Calculated properties

- (-111) facet of monoclinic HfO2 bearing 2.3 terminal and 6.9 bridging chlorine atoms per square nanometer, reaction Cl* + Hf(MeCp)2Me(OMe) → OMe* + Hf(MeCp)2MeCl (Hf(MeCp)2Me(OMe) = methoxo(methyl)bis(methylcyclopentadienyl)hafnium), 1.31 nm² supercell: r2SCAN+rVV10 (remark: this method missed its lab check on barriers; includes the strain of a crowded layer) activation barrier relative to the adsorbed state 1.93 eV, TS energy relative to separated reactants 1.18 eV
- bare CoSi2(111), ending in a Si-Co-Si trilayer, reaction aniline → NHPh* + H* (by N-H scission), 1.10 nm² cell: RPBE//r2SCAN+rVV10 (remark: not checked against measurements) energy change from isolated reactants to adsorbed products, surface annealed -0.35 eV